Task: estimate the DFT-r2SCAN result for an extra Mg atom in amorphous sp²-bonded BN (charge 0, mean over cells' lowest sites) (remark: this method missed its lab check; the glass is a bond-switching model).
Answer: nearest-neighbor distance of Mg 2.03 Å

Task: estimate the DFT-r2SCAN result for an extra Mg atom in hydrogenated amorphous silicon, with 10% H (charge +2, mean over cells' lowest sites) (remark: this method missed its lab check; a learned potential made the glass).
Answer: nearest-neighbor distance of Mg 2.19 Å

Task: estimate the DFT-r2SCAN result for an extra Mg atom in densified amorphous SiO2 (charge +1, mean over cells' lowest sites) (remark: this method missed its lab check; the glass is a bond-switching model; charge or spin leaves the guest in some cells).
Answer: nearest-neighbor distance of Mg 1.89 Å

Task: estimate the DFT-r2SCAN result for an extra Mg atom in OSG (SiCOH) with a methyl group on every Si (q = 0, average of the lowest-energy sites of the cells) (remark: this method missed its lab check; the glass is a bond-switching model).
Answer: nearest-neighbor distance of Mg 1.74 Å